Calculated properties

| compound | system | method | remark | passivation reaction energy (negative if exothermic) exchanging atoms with O2 molecules and N2 molecules (Fermi level at mid-gap of Al0.25Ga0.75N) [eV] |
|---|---|---|---|---|
| N dangling bond (backed by three Al) with O in place of the N near the interface of Al2O3 on Al0.25Ga0.75N(0001) | 1.3 Å from the Al2O3/N-face Al0.25Ga0.75N(000-1) interface (interface 2), on the Al0.25Ga0.75N side | HISS | one site in one model; not checked against measurements | -4.65 |